First-principles data

When a Zn atom (bonded to 4 O; 3.96 Å from the defect) at an O vacancy holding two H (charge +2; as one H on metal and a hydroxyl; the missing O was bonded to 2 In and 2 Zn; nearest metals Zn at 1.9 Å, Zn at 2.0 Å, In at 2.3 Å, In at 2.7 Å and Ga at 3.5 Å) in low-density a-InGaZnO4 (ρ = 5.24 g/cm³) is calculated with r²SCAN (remark: such values missed their lab check; a learned potential made the glass), the ⁶⁷Zn quadrupolar coupling constant C_Q is 28.5 MHz and the ηQ is 0.58.